Crystal; System; Method; Remark; Migration barrier parallel to [-110] [eV]; Barrier height for migration crosswise to [-110] [eV]
the Si adatom on Si/W-terminated C11b WSi2(110); ideal cut; PBEsol; "the same calculation in r2SCAN missed its lab check on pure metals' adatoms; this ideal face wouldn't be stable in equilibrium"; 0.59; 0.59